When K2 Mn1 O11 U3 (space group R$\bar{3}$c) is calculated with HSE, the calculated direct band gap is 3.11 eV and the calculated band gap with SOC is 2.75 eV.
We ran HSE on Na1 Pa1 Rb1 S3 (space group P2$_{1}$/m) and found that its calculated direct band gap is 2.01 eV.
We ran r²SCAN+rVV10 on Cl4 Li1 Pd1 (space group P2$_{1}$/c) and found that its calculated direct band gap is 0.93 eV.
We ran HSE on La2 O6 Rh1 Sc1 (space group P2$_{1}$/c) and found that its calculated direct band gap is 3.70 eV and its calculated band gap with SOC is 3.55 eV.
When As1 H1 Se2 (space group P$\bar{1}$) is calculated with HSE, the calculated direct band gap is 0.48 eV and the calculated band gap with SOC is 0.35 eV.
When PrTa3O9 (space group P21/m) is calculated with HSE (remark: 4f levels left out), the calculated direct band gap is 4.92 eV, the calculated band gap with SOC is 4.70 eV and the calculated direct gap E$_{g}$,dir with spin-orbit coupling included is 4.85 eV.
We ran HSE on I2 Lu1 O2 Sc1 (space group C2/m) and found that its calculated direct band gap is 3.76 eV, its calculated band gap with SOC is 3.32 eV and its calculated direct gap E$_{g}$,dir with spin-orbit coupling included is 3.61 eV.
When F1 H2 O2 Rb1 (space group P$\bar{4}$2$_{1}$m) is calculated with HSE, the calculated direct band gap is 6.66 eV and the calculated band gap with SOC is 6.62 eV.